DFT results

Within r2SCAN meta-GGA, the 119Sn Mössbauer spectrum of Ba2Pt3Sn4Zn (space group P-4m2, tetragonal) is found to have a mean isomer shift against CaSnO3 or SnO2 of 1.84 mm/s.
The 119Sn Mössbauer spectrum of Ba3AlSn2 (space group Pnma) was studied in r2SCAN meta-GGA, where its mean isomer shift against CaSnO3 or SnO2 equals 1.94 mm/s.